Simulation summary

amorphous InGaZnO4 cooled from the melt at 3 K/ps, O atom (bonded to 1 In, 1 Ga and 1 Zn; 2.61 Å from the defect) at interstitial H (charge -1; as a hydroxyl; nearest metals Zn at 2.2 Å, In at 2.6 Å, Ga at 2.6 Å, In at 2.7 Å and In at 2.8 Å) / r2SCAN (remark: such values missed their lab check; a learned potential made the glass; metals trap two of the electrons, and in HSE06 such forms are almost never as stable as charge +1; includes a lasting rearrangement of the glass) / oxygen-17 quadrupolar coupling C_Q 4.82 MHz / quadrupolar asymmetry parameter η_Q 0.26